Simulation summary

1. ZnMoN2 (No. 186), spin-unpolarized: r2SCAN formation energy from the elements -0.42 eV per atom
2. TlAgO2 (I4/mmm): r2SCAN formation energy from the elements -0.38 eV per atom